Task: estimate the r²SCAN result for Pd₂Cu₂Zn₃ [#12].
Answer: average QTAIM charge of Pd -0.52 e, average QTAIM charge of Cu -0.02 e and average QTAIM charge of Zn 0.36 e